Calculated properties

At the TPSS level, Ba2N in R-3m, no. 166 (remark: doubtful: it includes the strain energy of another functional's geometry) shows a ΔH_f of -0.50 eV/atom.
At the rev-vdW-DF2 level, La8Te in P-62m, no. 189 ((11-20) plane strained biaxially by +4.5%, remaining dimensions unchanged) shows a calculated electronic band gap of 0.00 eV.